When the reactant complex of the gas-phase reaction Hf(MeCp)2(CH3)2 + Si(O)(OSiH3)2 → Hf(OSi(CH3)(OSiH3)2)(MeCp)2(CH3) (singlet; second reactant: a molecular model of a silanone, which is an Si=O; surface modeled: silica) is calculated with r2SCAN-D4//ωB97X-D3(BJ) (remark: not checked against measurements), the ΔH_298 with respect to the isolated reactants is -106.1 kJ/mol.
We ran LAK on r2SCAN geometries on an O atom (neighbours Ga at 1.84 Å (which has 4 O), In at 2.07 Å (4 O), In at 2.26 Å (7 O); 2.46 Å from the defect) at an O vacancy (charge +1; the missing O was bonded to 1 In, 1 Ga and 1 Zn; nearest metals Zn at 1.8 Å, In at 1.9 Å, Ga at 2.4 Å, Zn at 3.0 Å and In at 3.3 Å) in amorphous In-Ga-Zn-O (In:Ga:Zn = 2:1:2) (remark: not checked against measurements; a learned potential made the glass; this form is never the stable one in HSE06) and found that its isotropic component of the ¹⁷O hyperfine tensor is -51.2 MHz, its ¹⁷O hyperfine tensor eigenvalue closest to zero is -39.8 MHz, its intermediate-magnitude principal value of the ¹⁷O hyperfine tensor is -39.9 MHz and its oxygen-17 principal hyperfine parameter A of largest magnitude is -74.0 MHz.
When an m-HfO$_{2}$ ($\bar{1}$11) slab in vacuum (P21/c, 5 cation layers) (substitutional NH on O sites, 2 per side per 44 Å² cell) is calculated with r2SCAN+rVV10 (remark: not checked against measurements; sensitive to the arrangement of H; the k-mesh can miss a band edge), the ionisation energy I (mean of top and bottom faces) is 5.61 eV, the E$_{vac}$ − E$_{CBM}$ averaged over both faces is 1.47 eV and the calculated energy gap (counting any surface states) is 4.1 eV.
When the H interstitial next to a C substitutional on O in monoclinic Ga$_{2}$O$_{3}$ (O site (3 × Ga, 1.84–1.94 Å), q = +3) is calculated with r2SCAN, the average partial charge from Bader analysis of 2 oxygen atoms 1.9 Å away from the defect center is -1.19 e, the Bader effective charge of an individual Ga atom at a distance of 2.1 Å from the defect center is 1.72 e, the average partial charge from Bader analysis of 2 gallium atoms 2.6 Å away from the defect center is 1.95 e, the average partial charge from Bader analysis of 2 oxygen atoms 2.6 Å away from the defect center is -1.30 e, the average partial charge from Bader analysis of 2 gallium atoms 2.8 Å away from the defect center is 1.91 e and the Bader effective charge of an individual O atom at a distance of 2.9 Å from the defect center is -1.29 e.
We ran harmonic transition-state theory on r2SCAN+rVV10//rev-vdW-DF2 on the reaction CH3NH* → CH3* + NH* on Al/Co-terminated CoAl(110) (remark: the same calculation in rev-vdW-DF2 missed its lab check on barriers; the slab's lower magnetic state isn't used) and found that its log10 of the forward rate constant in s⁻¹ at 200 °C is -0.4, its log10 of the forward rate constant in s⁻¹ at 300 °C is 1.9, its log10 of the forward rate constant in s⁻¹ at 400 °C is 3.6 and its log10 k$_{b}$ (s⁻¹ per site, unit coverages) at 300 °C is -6.1.
We ran HSE06 (partly with r2SCAN force constants) + T-matrix and Boltzmann transport on a Sb substitutional on In in InP (neutral charge state, defect density 1×10²⁰ cm⁻³) (remark: the same calculation in r2SCAN missed its lab check; from a small supercell, whose images affect the defect strongly; the force constants are rough) and found that its average phonon-defect scattering rate at 0.5 THz due to force-constant changes only is 1.5 ns⁻¹, its average phonon-defect scattering rate at 1 THz due to force-constant changes only is 89 ns⁻¹, its average phonon-defect scattering rate at 1.5 THz due to force-constant changes only is 160 ns⁻¹, its average phonon-defect scattering rate at 2 THz due to force-constant changes only is 62 ns⁻¹ and its average phonon-defect scattering rate at 3 THz due to force-constant changes only is 25 ns⁻¹.
We ran r2SCAN on r2SCAN+rVV10 geometries on an N atom (in C6H18HfN3; bonded to 2 H and Hf; accepting an H bond from N) of the adsorbed product of the step N-Hf(NEtMe)3* + NH3 → N-Hf(NH2)(NEtMe)2* + HNEtMe (earlier: Hf(NEtMe)4 binds at N-H and loses NEtMe as HNEtMe) on β-Si$_{3}$N$_{4}$ (0001) facet functionalized with NH$_{2}$ at 6.0/nm² and NH at 6.0/nm² (at a coverage of 0.67/nm²) (remark: the product may have lower forms) and found that its Bader charge on N in the ground state is -1.39 e, its final-state Bader charge of N, including the core-hole charge is -1.27 e and its extra electrons in the adsorbate's Bader volumes with the core hole relative to the ground state (overestimate of charge transfer) is 0.17.
When a Zn atom (neighbours O at 1.89, 1.90 and 2.00 Å; nearest metal Zn at 2.65 Å; 1.94 Å from the defect) at an O vacancy (charge +1; the missing O was bonded to 4 Zn; nearest metals Zn at 1.8 Å, Zn at 1.9 Å, Zn at 2.0 Å, Zn at 2.4 Å and Zn at 3.1 Å) in amorphous GaZnO_x (Ga/Zn = 1/5) is calculated with HSE06 on r2SCAN geometries (remark: not checked against measurements; a learned potential made the glass; the isotropic part lacks core polarization; this form is never the stable one in HSE06), the isotropic ⁶⁷Zn hyperfine coupling constant is 203 MHz, the smallest-magnitude principal value of the ⁶⁷Zn hyperfine tensor is 189 MHz, the ⁶⁷Zn HFC tensor principal value of intermediate magnitude is 193 MHz and the ⁶⁷Zn HFC tensor principal value of greatest magnitude is 226 MHz.
When a N substitutional on O next to an Al substitutional on Zn in GaInO$_{4}$Zn (P2/m) (0 charge state, on the oxygen site having 2 bonds to gallium of 1.89–1.90 Å and 2 to zinc of 1.99–2.34 Å, gallium and zinc arranged in rows) is calculated with r2SCAN (remark: such values missed their lab check), the O 1s XPS binding energy shift from the pristine host (initial-state approximation, one atom 4.0 Å away from the defect center) is -0.01 eV and the O 1s XPS binding energy shift from the pristine host (initial-state approximation, one atom 4.4 Å away from the defect center) is -0.10 eV.
We ran r2SCAN+rVV10 on a free-standing (101) film of 8 cation layers cut from polar orthorhombic (Pca21) Hf0.5Zr0.5O2 (polar axis c, Hf and Zr in alternate planes, with 2 H2O taken up on each face and 1 × (H⁺ taken off on the positive face and H⁺ added on the negative face) per 37 Å² cell) (remark: not checked against measurements) and found that its mean bond length of oxygen with 3 cation neighbours on the negatively polarised face is 2.12 Å, its mean Bader charge on O atoms coordinated to 3 cations on the negatively poled surface is -1.32 e, its average length of the bond from OH to its 1 coordinating metal ion at the negative polar termination is 2.07 Å, its mean Bader charge of OH ligands bound to 1 cation on the face at the negative end of the polarization is -0.69 e, its mean metal–OH distance for OH bonded to 2 metal atoms at the negative polar face is 2.20 Å and its average net Bader charge of 2-fold cation-coordinated OH at the negative polar surface is -0.71 e.
When the reaction Y* + F* + Sn(acac)2(g) → Y(acac)* + SnF(acac)(g) at a top Y atom (originally bonded to 3 O and 3 F) on fluorinated (111)-oriented slab of bixbyite Y$_{2}$O$_{3}$ with 3.1 × 10¹⁴ fluorine atoms per cm² (1.94 nm² surface cell) is calculated with RPBE//r2SCAN+rVV10 (remark: not checked against measurements; a state may be metastable), the ΔE$_{rxn}$ for the ligand-uptake step is 0.45 eV.
When the reaction Ta-N + H2O → Ta-OH + H-N of one molecule with one Ta-N bond in Ta$_{3}$N$_{5}$ in non-crystalline form (one bond chosen for a low-lying TS, d(Ta–N) = 2.06 Å, ∠Ta–N–Ta = 103° and 119° from this bond, 6 N on the attacked Ta, 3 Ta on the leaving N) is calculated with rev-vdW-DF2 on r2SCAN+rVV10 geometries (remark: barely checked against measurements; a learned potential made the glass; other bonds change too; probably about 0.2 eV too low, to judge by coupled cluster on molecules; the search is unsure in glasses with a metal; the attacked bond doesn't fully break), the E$_{TS}$ (vs. free gas + empty glass) is -0.16 eV.
We ran r2SCAN on a N substitutional on O next to a C substitutional on O in α-Al$_{2}$O$_{3}$ (charge -1, C1 symmetry, atom: the defect's N, with 3 Al and 1 C as neighbours) and found that its Einstein wavenumber ν̃_E in the stiffest direction with the remaining atoms held fixed is 783 1/cm, its Einstein wavenumber along the intermediate principal axis (all other atoms fixed) is 682 1/cm and its Einstein-oscillator wavenumber ν̃_E for one atom vibrating along its axis of smallest force constant in an otherwise rigid lattice is 392 1/cm.
When the reaction Hf* + 4 F* + HCl(g) → Hf vacancy + HfF3Cl(g) + HF(g) at a top Hf atom (originally bonded to 6 F) on amorphous HfF$_{4}$ (a-HfF$_{4}$) (1.39 nm² surface cell) is calculated with RPBE//r2SCAN+rVV10 (remark: r2SCAN+rVV10 missed its lab check on which materials etch; one site of one small amorphous model), the energy of the overall reaction per atom removed is 0.92 eV.
When the surface reaction CH$_{2}$OH_ads → CHOH_ads + H_ads on TiN(100), N/Ti termination is calculated with r2SCAN+rVV10//rev-vdW-DF2 (remark: the same calculation in rev-vdW-DF2 missed its lab check), the activation energy from the adsorbed reactant is 1.81 eV.
When a missing O atom next to a S substitutional on O in quartz (O$_{2}$Si) (P3$_{2}$21) (spin-polarized, total moment 0 μB at charge state 0 and 1 μB at charge state -1) is calculated with HSE06 (remark: the same atoms are lower as another defect), the transition level ε(0/-1) measured from the VBM is 7.55 eV and the transition level ε(0/-1) measured down from the CBM is 0.27 eV.
We ran RPBE//rev-vdW-DF2 on a cyclo[CCCCHCHCH] adsorbate on tetragonal WSi$_{2}$(112) with Si termination (remark: the same calculation in rev-vdW-DF2 missed its lab check) and found that its energy of formation from CH$_{4}$(g) and H$_{2}$(g) is 8.14 eV.
When C2(ads) → 2 C(ads) on Mo(321) is calculated with rev-vdW-DF2, the r‡(C–C), breaking bond is 1.97 Å, the imaginary frequency of the transition state (magnitude, rigid slab) is 429 1/cm, the q$_{Bader}$(ads) at the TS is -1.93 e and the E$_{ZPE}$(TS) − E$_{ZPE}$(IS) is -0.07 eV.
When yttrium-doped wurtzite GaN (50% of cation sites) (unstressed, disorder represented by a single Ga$_{24}$Y$_{24}$N$_{48}$ quasirandom cell) is calculated with r2SCAN (remark: not checked against measurements), the electromechanical coupling factor kt² is 19.4 %.
We ran HSE06 on a Pt substitutional on Zr in baddeleyite (O$_{2}$Zr) (remark: spin-orbit coupling matters here, and is left out; less sure for a partly filled d or f shell; the host's gap may be too narrow) and found that its transition level ε(+1/0) measured from the VBM is 0.92 eV, its transition level ε(+1/0) measured down from the CBM is 4.34 eV, its transition level ε(0/-2) measured from the VBM is 2.92 eV, its transition level ε(0/-2) measured down from the CBM is 2.35 eV, its transition level ε(-2/-4) measured from the VBM is 4.57 eV and its transition level ε(-2/-4) measured down from the CBM is 0.70 eV.
When a surface Co atom (bonded to 7 Si, and to Cl of the adsorbate; 0.5 Å below the adsorbate-free surface's top heavy atom) beside reacted SiMe2Cl2 (split into C2H6ClSi (on Co) and Cl (on Co and Si)) on Si-terminated bare CoSi$_{2}$(111) surface (outermost trilayer Si-Co-Si) (at a coverage of 0.91/nm²) is calculated with r2SCAN ΔSCF on r2SCAN+rVV10 geometries (remark: its lab check passed, but had no case like this; its calibration, in a metal, may not carry over; other products may be lower), the Co 2p3/2 XPS peak position on a Fermi-referenced binding-energy scale calibrated with one measured line is 778.27 eV.
When the aqueous cleavage of the Sn-O bond of Sn(CH3)(OH)2-OSn(OH)2CH3 (a cluster model of a tin-oxo resist) by Cl⁻ (explicit solvation by 3 further H2O, 1 mol dm⁻³ etchant, mechanism in which the metal first coordinates the new ligand) is calculated with ωB97M-V/SMD//B3LYP-D4 (remark: this method missed its lab check; the change with temperature is unreliable; the metal has fewer neighbors than in many solids, so may react far more easily than its film; the metal may hold too few waters; ωB97M-V's barriers on metals are below measured ones; forms with a further bridge, which can be much lower, were left out), the activation free energy at 80 °C (largest rise from the reactants or any earlier minimum) is 31.7 kJ/mol and the base-10 logarithm of the per-bond Eyring rate in s⁻¹ at 80 °C and an etchant concentration of 1 mol L⁻¹ is 8.2.
When the surface reaction CH$_{3}$CH(CH$_{3}$)CH$_{3}$_ads → CH$_{3}$C(CH$_{3}$)CH$_{3}$_ads + H_ads on HfN(100), Hf/N termination is calculated with RPBE//rev-vdW-DF2 (remark: the program warned about an electronic state), the E$_{TS}$ relative to the gas-phase reactant is 2.02 eV.
We ran PBE0-D3(BJ)//ωB97X-D3(BJ) on the reactant complex of the gas-phase ligand exchange Ir(CH2CHCH2)(CO)3 + Al(CH3)3 → Ir(CH3)(CO)3 + Al(CH2CHCH2)(CH3)2 (singlet) (remark: not checked against measurements) and found that its ΔH_298 with respect to the isolated reactants is -43.2 kJ/mol.